First-principles data

## pristine (100) surface of TiN, reaction [C6H18NSi2]* + MoO2Cl2 → Cl* + [C6H18NSi2]MoO2Cl* at a full inhibitor layer of hexamethyldisilazane (bound by SiMe3(NHSiMe3) → Si2C6H18N* + ½ H2; 1.7 per nm²), 1.78 nm² periodic slab, gas held at 10 Pa
transition-state theory on optB88-vdW//r²SCAN+rVV10 results
remark: not checked against measurements; a lower path may exist; from a constrained structure, not a true saddle; its electronic state is in doubt; the top may be a constrained point on the way into the layer; with estimated vibrations
Arrhenius activation energy Ea with the adsorbed state as initial state, T = 400 °C: 2.98 eV
decadic logarithm of the rate coefficient in s⁻¹ for reaction out of the adsorbed state at 400 °C: -8.8
log10 of the reaction probability per impingement at T = 400 °C: -3.8

## amorphous SiO2 with 4.1×10¹⁴ OH/cm², reaction O-H* + Al(iBu)3 → O-Al(iBu)2* + isobutane (Al(iBu)3 = triisobutylaluminium), 1.45 nm² periodic slab, gas held at 10 Pa
transition-state theory on ωB97M-V//r²SCAN+rVV10 results
remark: r2SCAN+rVV10 missed its lab check on sticking probabilities; one patch of a glass that a learned potential made; the adsorbed and transition states count from slightly different forms of the surface; the reference surface relaxed to a lower form; the slab has a lower form
Arrhenius activation energy Ea with the adsorbed state as initial state, T = 250 °C: 0.46 eV
decadic logarithm of the rate coefficient in s⁻¹ for reaction out of the adsorbed state at 250 °C: 7.2